NaLa(CO₃)₂ (Pmc2₁) was studied in r2SCAN, where its B_0 equals 76 GPa.

Within r2SCAN, Ti₄SnB₄S (P6̄m2) is found to have a B_0 of 182 GPa.